Simulation summary

crystal  space group  system  theory  remark  maximum zone-center phonon frequency (no LO-TO splitting) [cm^-1]
tetragonal Mg2RbAsSe  I-4m2  -1.5% biaxial strain in (001), no Poisson relaxation  PBEsol+D3  without LO-TO splitting  332